DFT results

formula, space group, lab value, functional, remark, longitudinal wave velocity of the polycrystalline aggregate [km/s], polycrystalline transverse sound velocity [km/s], Debye temperature from elastic constants [K]
half-Heusler LiCdAs, F-43m, -, rev-vdW-DF2, doubtful, 3.987, 2.245, 268.1
In2TeS2, #9, -, DFT (PBEsol), -, 2.940, 1.655, 178.9
Pd, -, "longitudinal speed of sound = 4540 m/s (fcc, 293 K), transverse speed of sound = 1900 m/s (fcc), Debye temperature = 274 K (fcc)", WC, -, 4.755, 2.040, 280.6
Al7Ga2P3As6, #8, -, GFN1-xTB (tight binding), -, 5.429, 2.887, 343.7